DFT results

1. MgHgSn2AsP3 (P1): MACE-MPA-0 (machine-learned potential) transverse speed of sound in a polycrystal 1.886 km/s, elastic Debye temperature 212.8 K
2. Mg2Sn2P3Sb (C2): PBEsol transverse speed of sound in a polycrystal 2.419 km/s, elastic Debye temperature 269.1 K
3. Cs2Rb2Au2HCl (P2/m): PBEsol transverse speed of sound in a polycrystal 1.092 km/s, elastic Debye temperature 107.7 K
4. CsK2Au3Br6 (C2/m): HSE06 transverse speed of sound in a polycrystal 0.550 km/s, elastic Debye temperature 50.67 K
5. In3BiO7 (Cmcm): PBEsol transverse speed of sound in a polycrystal 2.663 km/s, elastic Debye temperature 380.8 K
6. K2CdBrCl3 (Cm): PBEsol transverse speed of sound in a polycrystal 1.709 km/s, elastic Debye temperature 185.9 K
7. BaSr3Au2O4I2 (Cm): MACE-MPA-0 (machine-learned potential) transverse speed of sound in a polycrystal 1.505 km/s, elastic Debye temperature 168.8 K
8. K2AcYSe4 (P2/m): PBEsol transverse speed of sound in a polycrystal 2.116 km/s, elastic Debye temperature 222.9 K
9. LuSc2F9 (R-3): PBEsol transverse speed of sound in a polycrystal 2.825 km/s, elastic Debye temperature 403.4 K
10. Na3AgAu2F6 (C2/m): PBEsol transverse speed of sound in a polycrystal 1.357 km/s, elastic Debye temperature 185.1 K
11. BaMg2Pb3S6 (C2/m): PBEsol transverse speed of sound in a polycrystal 2.162 km/s, elastic Debye temperature 249.3 K
12. Ag3Au5 (Amm2): PET-OMAD-S (machine-learned potential) transverse speed of sound in a polycrystal 1.432 km/s, elastic Debye temperature 188.0 K
13. CsYIn2Br3Cl3 (P1): HISS transverse speed of sound in a polycrystal 0.802 km/s, elastic Debye temperature 79.04 K
14. GaAlSSe2 (Cc): PBEsol transverse speed of sound in a polycrystal 2.316 km/s, elastic Debye temperature 266.4 K
15. Ca2Cu4Se3S (Cm): PET-MAD-S 1.6 (machine-learned potential) transverse speed of sound in a polycrystal 2.334 km/s, elastic Debye temperature 291.7 K
16. In3Al2P4Sb (R3m): PBEsol transverse speed of sound in a polycrystal 2.801 km/s, elastic Debye temperature 317.6 K
17. Mg2YCo2 (I4/mmm): PBEsol transverse speed of sound in a polycrystal 2.426 km/s, elastic Debye temperature 311.6 K
18. SrMgS4 (I222): PBEsol transverse speed of sound in a polycrystal 2.901 km/s, elastic Debye temperature 347.7 K
19. Cd3HgZn2Se6 (Cm): Stillinger-Weber (force field) transverse speed of sound in a polycrystal 2.124 km/s, elastic Debye temperature 238.3 K
20. SrIn2S2Se2 (Cccm): PBEsol transverse speed of sound in a polycrystal 2.030 km/s, elastic Debye temperature 224.3 K
21. TaTi2W3 (Amm2): PBEsol transverse speed of sound in a polycrystal 2.203 km/s, elastic Debye temperature 292.9 K
22. PtSiS (Pca2_1): PBEsol transverse speed of sound in a polycrystal 3.177 km/s, elastic Debye temperature 417.9 K
23. In2Ga2N3As (Pm): PET-OMAD-S (machine-learned potential) transverse speed of sound in a polycrystal 2.740 km/s, elastic Debye temperature 364.1 K
24. YLaSi2 (Amm2): HSE06 transverse speed of sound in a polycrystal 3.370 km/s, elastic Debye temperature 386.4 K